compound	case	method	lowest optical phonon frequency at Γ (imaginary shown as negative) [cm⁻¹]
corundum-type In2S3	ε_biax = -0.5% in the (10-10) plane	hybrid DFT (HSE06)	64.46